DFT results

We ran r2SCAN on the (001) LiCuVO4 surface (Imma) (terminated by a half layer of Li, with 2 O beneath, from the bulk band edges) and found that its ionization potential (IP) is 6.54 eV.
When the (001) Ba2In2O5 surface (C2/c) (terminated by a half layer of BaO2, with In beneath, from the bulk band edges) is calculated with r2SCAN, the ionization potential (IP) is 5.22 eV.
When the (110) zinc-blende CdS surface (F-43m) (CdS-terminated, with CdS beneath, from the bulk band edges) is calculated with r2SCAN, the ionization potential (IP) is 6.26 eV. In experiments on CdS (phase not stated), the ionisation energy is 6.7 eV (single crystal, (110) face, 1x1 surface).
When the (001) chalcopyrite CuInTe2 surface (terminated by a half layer of Te, with CuIn beneath, from the bulk band edges) is calculated with r²SCAN+rVV10, the ionization potential (IP) is 4.44 eV.